The etch step (*Ge)GeHF2 + HCl(g) → *GeH + GeHClF2(g) (HCl breaking the last Ge-Ge back bond) on H/Ge(111) at a coverage of one H on every top-layer Ge atom (1.25 nm² slab model) was studied in HSE06-D3(BJ)//r²SCAN+rVV10 (remark: its k-points omit Γ, so the gap may be too wide), where its theoretical gap of the thin slab with its surface states (before the step) equals 1.82 eV, its highest occupied level of the slab (before the step, relative to vacuum) equals -5.27 eV, its lowest unoccupied level of the slab (before the step, relative to vacuum) equals -3.45 eV, its theoretical gap of the thin slab with its surface states (at the transition state) equals 1.80 eV, its theoretical gap of the thin slab with its surface states (after the step, with any gaseous product gone) equals 1.82 eV and its highest occupied level of the slab (after the step, with any gaseous product gone, relative to vacuum) equals -4.87 eV.
The etch step (*O)2Si(OH)2 + H2O(g) → (*O)Si(OH)3 + *OH (H2O breaking the Si-O back bond; once the site has reacted with 1 H2O) on α-SiO2 (quartz) (10-10) with 7.6 vicinal Si–OH per nm² (1.31 nm² slab model) was studied in r²SCAN+rVV10, where its theoretical gap of the thin slab with its surface states (before the step) equals 6.34 eV, its theoretical gap of the thin slab with its surface states (at the transition state) equals 6.02 eV and its theoretical gap of the thin slab with its surface states (with the products adsorbed) equals 6.31 eV.
The etch step *OH + *OH → *O + H2O(g) (H2O forming from OH and a neighbouring OH; once the site has reacted with 2 HF) on clean (10-10) face of ZnO in the wurtzite structure (1.34 nm² slab model) was studied in HSE06-D3(BJ)//r²SCAN+rVV10, where its theoretical gap of the thin slab with its surface states (at the transition state) equals 2.52 eV, its theoretical gap of the thin slab with its surface states (after the step, with any gaseous product gone) equals 2.51 eV, its highest occupied level of the slab (after the step, with any gaseous product gone, relative to vacuum) equals -6.77 eV and its lowest unoccupied level of the slab (after the step, with any gaseous product gone, relative to vacuum) equals -4.26 eV.
Within HSE06-D3(BJ)//r²SCAN+rVV10, the etch step (*Si)GeH2Cl + H(g) → *Si• + GeH3Cl(g) (H• breaking the last Ge-Si back bond, from the Ge side) on Si(111), with one H on each top Si atom (1.15 nm² cell) (remark: its k-points omit Γ, so the gap may be too wide) is found to have a theoretical gap of the thin slab with its surface states (before the step) of 1.85 eV, a highest occupied level of the slab (before the step, relative to vacuum) of -5.58 eV, a lowest unoccupied level of the slab (before the step, relative to vacuum) of -3.72 eV, a theoretical gap of the thin slab with its surface states (after the step, with any gaseous product gone) of 1.52 eV, a highest occupied level of the slab (after the step, with any gaseous product gone, relative to vacuum) of -5.30 eV and a lowest unoccupied level of the slab (after the step, with any gaseous product gone, relative to vacuum) of -3.78 eV.